Computed values

an isolated pair of neutral Sc and Kr atoms, lowest electronic state found, spin-unrestricted; scalar-relativistic ωB97M-V (remark: unlike r2SCAN's); net number of unpaired spins at a separation of 1.1 Å 3; net number of unpaired spins at a separation of 1.2 Å 1
isolated neutral Mn–Ni atom pair, spin treatment: unrestricted, state: lowest found; scalar-relativistic r²SCAN; net number of unpaired spins at a separation of 2 Å 5
isolated neutral Mo–Tc atom pair, spin treatment: unrestricted, state: lowest found; scalar-relativistic r²SCAN; net number of unpaired spins at a separation of 0.9 Å 1; net number of unpaired spins at a separation of 1 Å 1; net number of unpaired spins at a separation of 1.1 Å 1; net number of unpaired spins at a separation of 1.3 Å 1; net number of unpaired spins at a separation of 1.4 Å 1; net number of unpaired spins at a separation of 1.5 Å 1
isolated neutral S–Cd atom pair, spin treatment: unrestricted, state: lowest found; scalar-relativistic r²SCAN; net number of unpaired spins at a separation of 2 Å 0.00; net number of unpaired spins at a separation of 2.2 Å 0.00
isolated neutral Nb–Pd atom pair, spin treatment: unrestricted, state: lowest found; scalar-relativistic CCSD(T) (remark: unlike r2SCAN's); net number of unpaired spins at a separation of 0.45 Å 3; net number of unpaired spins at a separation of 0.5 Å 3
isolated neutral Zn–Kr atom pair, spin treatment: unrestricted, state: lowest found; scalar-relativistic r²SCAN; net number of unpaired spins at a separation of 1.2 Å 0.00; net number of unpaired spins at a separation of 1.3 Å 0.00; net number of unpaired spins at a separation of 1.4 Å 0.00; net number of unpaired spins at a separation of 1.5 Å 0.00; net number of unpaired spins at a separation of 1.6 Å 0.00; net number of unpaired spins at a separation of 1.8 Å 0.00
isolated neutral Br–Mo atom pair, spin treatment: unrestricted, state: lowest found; scalar-relativistic PBE0 (remark: unlike r2SCAN's); net number of unpaired spins at a separation of 0.3 Å 1; net number of unpaired spins at a separation of 1.5 Å 3
isolated neutral Sc–Hf atom pair, spin treatment: unrestricted, state: lowest found; scalar-relativistic r²SCAN; net number of unpaired spins at a separation of 0.3 Å 1; net number of unpaired spins at a separation of 0.35 Å 1; net number of unpaired spins at a separation of 0.4 Å 1; net number of unpaired spins at a separation of 0.45 Å 1; net number of unpaired spins at a separation of 0.5 Å 1; net number of unpaired spins at a separation of 0.6 Å 1
isolated neutral V–Cd atom pair, spin treatment: unrestricted, state: lowest found; scalar-relativistic r²SCAN (remark: spin-contaminated, so the true ground state's may differ); net number of unpaired spins at a separation of 0.25 Å 1
an isolated pair of neutral Rb and Pd atoms, lowest electronic state found, spin-unrestricted; scalar-relativistic r²SCAN; net number of unpaired spins at a separation of 1.4 Å 1; net number of unpaired spins at a separation of 1.5 Å 1; net number of unpaired spins at a separation of 1.6 Å 1; net number of unpaired spins at a separation of 1.8 Å 1; net number of unpaired spins at a separation of 2 Å 1; net number of unpaired spins at a separation of 2.2 Å 1
an isolated pair of neutral B and Tl atoms, lowest electronic state found, spin-unrestricted; scalar-relativistic r²SCAN; net number of unpaired spins at a separation of 0.5 Å 0.00; net number of unpaired spins at a separation of 0.6 Å 2; net number of unpaired spins at a separation of 0.7 Å 2; net number of unpaired spins at a separation of 0.8 Å 2; net number of unpaired spins at a separation of 0.9 Å 2; net number of unpaired spins at a separation of 1 Å 2
isolated neutral He–Be atom pair, spin treatment: unrestricted, state: lowest found; scalar-relativistic PBE0 (remark: unlike r2SCAN's); net number of unpaired spins at a separation of 0.125 Å 0.00; net number of unpaired spins at a separation of 0.6 Å 0.00; net number of unpaired spins at a separation of 0.7 Å 0.00; net number of unpaired spins at a separation of 0.8 Å 0.00; net number of unpaired spins at a separation of 0.9 Å 0.00
isolated neutral Ru–I atom pair, spin treatment: unrestricted, state: lowest found; scalar-relativistic r²SCAN; net number of unpaired spins at a separation of 1.5 Å 1; net number of unpaired spins at a separation of 1.6 Å 3; net number of unpaired spins at a separation of 1.8 Å 3; net number of unpaired spins at a separation of 2 Å 3; net number of unpaired spins at a separation of 2.2 Å 3; net number of unpaired spins at a separation of 2.4 Å 3
isolated neutral H–Sn atom pair, spin treatment: unrestricted, state: lowest found; scalar-relativistic r²SCAN; net number of unpaired spins at a separation of 0.05 Å 3; net number of unpaired spins at a separation of 0.07 Å 3; net number of unpaired spins at a separation of 0.1 Å 3; net number of unpaired spins at a separation of 0.125 Å 3; net number of unpaired spins at a separation of 0.15 Å 3; net number of unpaired spins at a separation of 0.2 Å 3
isolated neutral Zn–Cd atom pair, spin treatment: unrestricted, state: lowest found; scalar-relativistic MP2 (remark: unlike r2SCAN's); net number of unpaired spins at a separation of 1.4 Å 0.00
isolated neutral N–Pd atom pair, spin treatment: unrestricted, state: lowest found; scalar-relativistic r²SCAN; net number of unpaired spins at a separation of 0.2 Å 3; net number of unpaired spins at a separation of 0.25 Å 3; net number of unpaired spins at a separation of 0.3 Å 3; net number of unpaired spins at a separation of 0.35 Å 3; net number of unpaired spins at a separation of 0.4 Å 3; net number of unpaired spins at a separation of 0.45 Å 3
isolated neutral Kr–Hf atom pair, spin treatment: unrestricted, state: lowest found; scalar-relativistic r²SCAN; net number of unpaired spins at a separation of 3 Å 2; net number of unpaired spins at a separation of 3.25 Å 2; net number of unpaired spins at a separation of 3.5 Å 2
isolated neutral Sn–La atom pair, spin treatment: unrestricted, state: lowest found; scalar-relativistic PBE0 (remark: unlike r2SCAN's); net number of unpaired spins at a separation of 0.6 Å 5
an isolated pair of neutral Sn and Lu atoms, lowest electronic state found, spin-unrestricted; scalar-relativistic r²SCAN; net number of unpaired spins at a separation of 0.9 Å 3; net number of unpaired spins at a separation of 1 Å 3; net number of unpaired spins at a separation of 1.1 Å 1; net number of unpaired spins at a separation of 1.2 Å 1; net number of unpaired spins at a separation of 1.3 Å 1; net number of unpaired spins at a separation of 1.4 Å 1
isolated neutral S–Sr atom pair, spin treatment: unrestricted, state: lowest found; scalar-relativistic ωB97M-V (remark: unlike r2SCAN's); net number of unpaired spins at a separation of 1.2 Å 0.00; net number of unpaired spins at a separation of 1.4 Å 0.00
an isolated pair of neutral Sr and Pt atoms, lowest electronic state found, spin-unrestricted; scalar-relativistic r²SCAN (remark: spin-contaminated, so the true ground state's may differ); net number of unpaired spins at a separation of 0.45 Å 0.00
isolated neutral Y–In atom pair, spin treatment: unrestricted, state: lowest found; scalar-relativistic Hartree-Fock (remark: unlike r2SCAN's); net number of unpaired spins at a separation of 0.4 Å 4; net number of unpaired spins at a separation of 0.45 Å 4; net number of unpaired spins at a separation of 0.5 Å 6; net number of unpaired spins at a separation of 1 Å 4; net number of unpaired spins at a separation of 1.1 Å 4; net number of unpaired spins at a separation of 1.2 Å 4
isolated neutral N–Ta atom pair, spin treatment: unrestricted, state: lowest found; scalar-relativistic PBE0 (remark: unlike r2SCAN's); net number of unpaired spins at a separation of 0.8 Å 2
isolated neutral V–Co atom pair, spin treatment: unrestricted, state: lowest found; scalar-relativistic MP2 (remark: less sure, as one determinant describes the pair poorly; unlike r2SCAN's); net number of unpaired spins at a separation of 1.3 Å 0.00; net number of unpaired spins at a separation of 1.4 Å 0.00
isolated neutral La–Ir atom pair, spin treatment: unrestricted, state: lowest found; scalar-relativistic LDA (remark: unlike r2SCAN's); net number of unpaired spins at a separation of 0.5 Å 0.00; net number of unpaired spins at a separation of 0.6 Å 2
isolated neutral Zr–Rh atom pair, spin treatment: unrestricted, state: lowest found; scalar-relativistic LDA (remark: unlike r2SCAN's); net number of unpaired spins at a separation of 0.5 Å 1
isolated neutral Kr–Bi atom pair, spin treatment: unrestricted, state: lowest found; scalar-relativistic MP2 (remark: unlike r2SCAN's); net number of unpaired spins at a separation of 0.45 Å 3; net number of unpaired spins at a separation of 0.6 Å 3
isolated neutral Be–Si atom pair, spin treatment: unrestricted, state: lowest found; scalar-relativistic r²SCAN (remark: spin-contaminated, so the true ground state's may differ); net number of unpaired spins at a separation of 1.5 Å 2; net number of unpaired spins at a separation of 1.6 Å 2; net number of unpaired spins at a separation of 1.8 Å 2; net number of unpaired spins at a separation of 2 Å 2
isolated neutral He–Sr atom pair, spin treatment: unrestricted, state: lowest found; scalar-relativistic r²SCAN; net number of unpaired spins at a separation of 3.5 Å 0.00; net number of unpaired spins at a separation of 3.75 Å 0.00
isolated neutral Ti–Xe atom pair, spin treatment: unrestricted, state: lowest found; scalar-relativistic r²SCAN; net number of unpaired spins at a separation of 2.6 Å 4; net number of unpaired spins at a separation of 2.8 Å 4; net number of unpaired spins at a separation of 3 Å 4
isolated neutral Ga–Sr atom pair, spin treatment: unrestricted, state: lowest found; scalar-relativistic ωB97M-V (remark: unlike r2SCAN's); net number of unpaired spins at a separation of 0.8 Å 1
Zr + Zr system (two neutral atoms in free space), spin treatment: unrestricted, state: lowest found; scalar-relativistic LDA (remark: unlike r2SCAN's); net number of unpaired spins at a separation of 1.8 Å 2